C2CoV2 (space group I4/mmm, No. 139) by r²SCAN -> cell volume per atom 9.7 Å³/atom
Br8Cl16Cs7KMn4Tl4 (space group C2, No. 5) by r²SCAN+rVV10 -> ΔEf -1.67 eV atom⁻¹
HfO5Sr3 (space group P4/mmm, No. 123) by r²SCAN -> theoretical Eg^dir 4.01 eV
BaNi2TiO6 (space group Cm) by r²SCAN+U -> decomposition energy ΔEd (compound minus competing phases) 37 meV/atom
TiTaO3 (space group P-1) by r²SCAN+U -> ρ_calc 7.89 g/cm^3, decomposition energy ΔEd (compound minus competing phases) 82 meV/atom
VSi(BO3)2 (space group R-3) by r²SCAN+U -> maximum on-site magnetic moment 2.33 μB, spontaneous magnetization 0.00 T, FM stabilisation energy against the most favourable competing order -4 meV per magnetic atom
Y9C (space group R-3m) by r²SCAN -> ΔEf -0.12 eV atom⁻¹
(221) CoFe3N4 surface (space group P-43m, No. 215) by r²SCAN -> γ_surf 1.52 J m⁻²